First-principles data

When Nb substituting for W in WO3 (P4/nmm) (12.5% Nb) is calculated with PBE, the lattice constant a is 5.369 Å, the lattice constant c is 4.015 Å, the mean distance from the doped site to its 5 nearest neighbours is 1.935 Å and the change in volume per atom is 1.138 %.